Computed values

near-interface V_Si at SiO2/relaxed Si0.5Ge0.5(001), 4.9 Å into the Si0.5Ge0.5 from interface 2, at a site bonded to 2 Ge + 2 Si
functional: r2SCAN
remark: one site in one model; one charge is only metastable; the defect moves or rebonds away from this site; a nearby site is lower; a lower state of another sort isn't counted; its rebonding leaves an atom further out short of a bond; the same calculation in HSE06 missed its lab check
transition level above valence band of Si0.5Ge0.5 (-1/-2): -0.26 eV